First-principles data

We ran r2SCAN+rVV10 on a neutral N atom on As's site in clean GaAs(110) surface (1.35 nm² slab cell) and found that its mean N–host bond length ⟨d⟩ at a site in the outermost atomic layer is 1.90 Å, its mean N–host bond length d_avg at a site in the second atomic layer is 2.04 Å, its average nitrogen–host bond length (nitrogen in the third atomic layer) is 2.06 Å, its ⟨d(N–host)⟩, layer 4 is 2.05 Å and its average N–host bond length for N in the sixth atomic layer is 2.06 Å.